Calculated properties

In2PSb (space group R3m), Sn substituting for Sb, 1 in 7 | r²SCAN | unit-cell edge length a: 4.378 Å | unit-cell edge length c: 21.88 Å | mean distance between the dopant and its 4 nearest neighbours: 2.749 Å | relative change in volume per atom: -0.191 %